First-principles data

BeSc2GeS6 (P2_1/c, monoclinic) | r2SCAN | heat of formation -1.41 eV per atom